Computed values

Calculations on an unsupported 6-cation-layer Hf₀.₅Zr₀.₅O₂ (010) slab cleaved from the monoclinic P21/c phase (Hf and Zr in alternate planes, with 2 × (O added as a peroxide) on each face per 27 Å² cell) with r²SCAN+rVV10 (remark: not checked against measurements) yield an in-plane surface stress τ in the direction of the 5.11 Å cell vector (positive in tension) of -0.53 N/m, a surface stress σs perpendicular to the 5.11 Å cell vector (negative if compressive) of 4.38 N/m and a magnitude of the surface shear stress along the 5.11 Å cell edge of 1.15 N/m.